Simulation summary

trigonal Ba3Ta2CrO9 (space group P-3m1), uniaxially strained by -1% along [0001] by GGA-PBEsol => V/N 12.9 A^3/atom
tetragonal La3Cu2O7 (space group I4/mmm) by PBEsol+U => density of electronic states g(E) within roughly 0.4 eV on either side of the Fermi level 0.204 states/eV per atom